According to DFT-r2SCAN, orthorhombic CsF4TlZn (Fmm2, orthorhombic) has a hole mass (harmonic mean over directions) of 1.715 m_e.
According to PET-OMat-S (machine-learned potential), Sc3CoCu2 (P4/mmm) has a shear modulus (Hill average) of 40.08 GPa, a Young's modulus (Hill average) of 105.6 GPa, an elastic constant C11 of 138.6 GPa, an elastic constant C12 of 73.91 GPa, an elastic constant C13 of 77.84 GPa and an elastic constant C33 of 132.2 GPa.